the gas-phase dissociative electron attachment e⁻ + ZnEtBr → ZnBr⁻ + C2H5 by B2GP-PLYP-D3(BJ)//ωB97X-D3(BJ) (remark: not checked against measurements) -> thermodynamic threshold energy at 0 K 0.65 eV
the gas-phase dissociative ionization e⁻ + ZrCl3 → ZrCl2⁺ + Cl + 2 e⁻ by ωB97M-V//ωB97X-D3(BJ) (remark: not checked against measurements) -> thermodynamic threshold energy at 0 K 12.47 eV
gas-phase EI fragmentation pathway Pb(OH)₃ + e⁻ → [Pb(OH)₂]⁺ + OH + 2e⁻ by PBE0-D3(BJ)//ωB97X-D3(BJ) (remark: not checked against measurements) -> thermodynamic threshold energy at 0 K 10.29 eV
gas-phase electron–GeFI₃ collision process yielding the GeI₃⁺ fragment ion, a neutral F atom and 2 free electrons by B2GP-PLYP-D3(BJ)//ωB97X-D3(BJ) (remark: not checked against measurements) -> thermodynamic threshold energy at 0 K 12.27 eV
the gas-phase ion-pair formation e⁻ + InFCl2 → InCl2⁺ + F⁻ + e⁻ by r2SCAN-D4//ωB97X-D3(BJ) (remark: not checked against measurements) -> thermodynamic threshold energy at 0 K 9.36 eV
the gas-phase dissociative ionization e⁻ + SiH(NMe2)3 → SiH(NMe2)2 + NMe2⁺ + 2 e⁻ by B2GP-PLYP-D3(BJ)//ωB97X-D3(BJ) (remark: not checked against measurements; a ground state's spin is unsure; the ion is taken intact, though it has a lower isomer) -> thermodynamic threshold energy at 0 K 12.92 eV
gas-phase ion-pair dissociation e⁻ + BOBr → BBr⁺ + O⁻ + e⁻ by B2GP-PLYP-D3(BJ)//ωB97X-D3(BJ) (remark: not checked against measurements) -> thermodynamic threshold energy at 0 K 16.49 eV
gas-phase dissociative electron attachment e⁻ + Hf(MeCp)(NMe2) → Hf(MeCp) + NMe2⁻ by PBE0-D3(BJ)//ωB97X-D3(BJ) (remark: not checked against measurements; a ground state's spin is unsure) -> thermodynamic threshold energy at 0 K 3.37 eV